Computed values

1. RbGa(SeO4)2 (space group P321): r2SCAN+rVV10 heat of formation -1.2 eV atom⁻¹
2. Ba2NdSbO6 (space group R-3): r2SCAN+rVV10 heat of formation -2.9 eV atom⁻¹
3. Fe8Co2Si (space group C2/m): r2SCAN heat of formation -0.1 eV atom⁻¹
4. KTaO(P2O7) (space group P21/c): r2SCAN heat of formation -2.6 eV atom⁻¹
5. low-temperature tetragonal La2CoO4: r2SCAN heat of formation -2.9 eV atom⁻¹
6. chalcopyrite ZnSnAs2 (space group I-42d): r2SCAN heat of formation -0.3 eV atom⁻¹; vs experiment: formation enthalpy = -58.6 kJ/mol
7. high-temperature monoclinic bismuth(III) phosphate: r2SCAN+rVV10 heat of formation -2.1 eV atom⁻¹; vs experiment: BiPO4 (monoclinic, P21/c): formation enthalpy = -1173 kJ/mol, or -2.026 eV/atom
8. Ba3InO (space group Imma): r2SCAN heat of formation -1.4 eV atom⁻¹